* orthorhombic TbNiZn (Cmcm): DFT (r2SCAN) formation energy per atom -0.38 eV atom⁻¹
* monoclinic TlAlS₂ (C2/c): hybrid DFT (HSE06) formation energy per atom -0.98 eV atom⁻¹
* rhombohedral RbLaS₂ (R3̄m): r²SCAN+rVV10 formation energy per atom -2.19 eV atom⁻¹
* orthorhombic RaNi₂Si₂ (Cmcm): r²SCAN+rVV10 formation energy per atom -0.52 eV atom⁻¹
* monoclinic FeCoNi₂P₂ (P2₁/m): DFT (r2SCAN) formation energy per atom -0.42 eV atom⁻¹
* Cs2W2O7 (C2/c): DFT (r2SCAN) formation energy per atom -2.33 eV atom⁻¹
* orthorhombic KNi₄Se₂ (Cmmm): DFT (PBE) formation energy per atom -0.35 eV atom⁻¹
* monoclinic Mg₂CoNi₂Si (C2/m): DFT (r2SCAN) formation energy per atom -0.35 eV atom⁻¹
* trigonal Zn₂ScO₂N (P3̄m1): DFT (r2SCAN) formation energy per atom -1.88 eV atom⁻¹
* orthorhombic Ba₃Nb₈O₁₃ (Cmmm): r²SCAN+rVV10 formation energy per atom -2.75 eV atom⁻¹
* tetragonal NaRuRhP₂ (I4̄m2): r²SCAN+rVV10 formation energy per atom -0.75 eV atom⁻¹
* monoclinic CoSb₂ (P2₁/c): DFT (r2SCAN) formation energy per atom -0.09 eV atom⁻¹ [experiment: formation enthalpy -13 kcal/mol (single crystal, 298 K)]
* tetragonal ThFe₂Ge₂ (I4/mmm): DFT (r2SCAN) formation energy per atom -0.42 eV atom⁻¹
* trigonal Li₄Lu₅Po₆Te₄ (P3̄m1): r²SCAN+rVV10 formation energy per atom -1.22 eV atom⁻¹
* monoclinic SnGeO₂ (P2₁): vdW-DF3-opt2 formation energy per atom -1.37 eV atom⁻¹
* SnTeO5 (C2221): DFT (r2SCAN) formation energy per atom -1.28 eV atom⁻¹